Simulation summary

## Sn$_2$LiLu (P4/nmm)
r2SCAN+D3(BJ) results
remark: doubtful: it includes the strain energy of another functional's geometry
formation energy per atom: -0.47 eV per atom

## ScMg$_2$N (R$\bar{3}$m)
DFT-PBEsol results
formation energy per atom: -0.33 eV per atom

## Sn$_3$Pd$_2$Ni$_6$Sb (Pmm2)
DFT-HSE06 results
formation energy per atom: -0.18 eV per atom

## Cd2Pb3O8 (C2/m)
DFT-PBEsol results
formation energy per atom: -0.97 eV per atom

## thortveitite-type magnesium pyroarsenate
DFT-HSE06 results
remark: doubtful: it includes the strain energy of another functional's geometry
formation energy per atom: -1.97 eV per atom

## C$_8$H$_7$NTe$_2$ (P2$_1$)
r2SCAN+D4 results
formation energy per atom: 0.12 eV per atom

## AgAu$_6$Nb (C2/m)
SevenNet-l3i5 (machine-learned potential) results
formation energy per atom: -0.05 eV per atom

## Co$_9$Se$_8$ (Fm$\bar{3}$m)
OFR2 results
remark: doubtful: it includes the strain energy of another functional's geometry
formation energy per atom: -0.30 eV per atom
lab value: formation enthalpy -617.6 kJ/mol (298.15 K, direct synthesis calorimetry)

## Zr2Au4Cd3 (P-3m1)
DFT (LDA) results
remark: doubtful: it includes the strain energy of another functional's geometry
formation energy per atom: -0.41 eV per atom

## AgPt$_3$Si$_6$ (R$\bar{3}$m)
BEEF-vdW results
formation energy per atom: -0.24 eV per atom

## MgCdY6In4 (P4/mmm)
DFT-r2SCAN results
formation energy per atom: -0.52 eV per atom

## stannite SnCu$_2$BeSe$_4$
PET-OMAD-S (machine-learned potential) results
formation energy per atom: -0.38 eV per atom